NiW₃ (space group Pm3̄m); PBEsol; elastic stiffness constant C44: 163.6 GPa; Drude ħω_p (rms average over x, y and z): 6.999 eV; orientationally averaged ρλ figure of merit: 6.318 10⁻¹⁶ Ω m²; Poisson's ratio (Hill): 0.359; longitudinal wave speed cL in a polycrystal: 4.866 km s⁻¹; S-wave velocity of the polycrystalline material: 2.279 km s⁻¹
NiMgAs (space group F4̄3m); r²SCAN; DOS within ~0.2 eV of EF: 0.512 states/eV per atom; avg. Fermi velocity vF: 5.882 10⁵ m/s
MoHfSi (space group P3m1); PET-MAD-S 1.6 (machine-learned potential) (remark: without LO-TO splitting); maximum zone-center phonon frequency (no LO-TO splitting): 422 cm^-1
K4ZnAs2 (space group R-3m), at 1.5 GPa; r²SCAN; electron effective mass: 0.27 m₀